crystal, space group, system, theory, remark, defect formation energy [eV]
KCuNb2O6, #155, "neutral oxygen-site vacancy (3-fold site), 40-atom host supercell, chemical potentials taken from the elemental phases", LDA, doubtful: it includes the strain energy of another functional's geometry, 5.24
Pb2CdSn3Te6, P4/mmm, "neutral Cd-on-Te antisite (next to 1 Cd, 1 Pb and 4 Sn), 24-atom cell, from the pure elements", r2SCAN, doubtful: it includes the strain energy of another functional's geometry, 1.48
InGaSSe, P-6m2, "neutral S vacancy, 32-atom cell, from the pure elements", rVV10, -, 2.22
MnP-type WP, Pnma, "neutral H interstitial, 32-atom cell, P-rich", r2SCAN, doubtful: it includes the strain energy of another functional's geometry, 1.04
LiAsF6, #148, "neutral fluorine self-interstitial, 32-atom host supercell, chemical potentials taken from the elemental phases", WC, -, 1.45
Ti4InC2Sb, P-6m2, "neutral Ti vacancy (site 2 of 2), 32-atom cell, from the pure elements", RPBE, doubtful: it includes the strain energy of another functional's geometry, 4.34
rock-salt SnP, Fm-3m, "neutral P-on-Sn antisite, 32-atom cell, P-rich", PBE, doubtful, 0.48
Ge7C, P-3m1, "neutral Ge vacancy (site 5 of 7), 48-atom cell, Ge-rich", PBEsol, -, 1.31
ordered Sn0.5Ge0.5O2, #65, "neutral tin-site vacancy, 24-atom host supercell, chemical potentials taken from the elemental phases", PBEsol, -, 11.26
ordered GaP0.375As0.375Sb0.25, #6, "neutral phosphorus-site vacancy (site 3 of 3), 32-atom host supercell, chemical potentials taken from the elemental phases", PBEsol, -, 2.80
Nb, #139, "neutral niobium self-interstitial, 32-atom supercell at +1.5% equibiaxial strain parallel to (001), pure elements as reservoirs", r2SCAN+D3(BJ), doubtful: it includes the strain energy of another functional's geometry, 5.01
ordered ScIn0.5Al0.5O3, #146, "neutral indium-site vacancy, 40-atom host supercell, chemical potentials taken from the elemental phases", r2SCAN, -, 8.13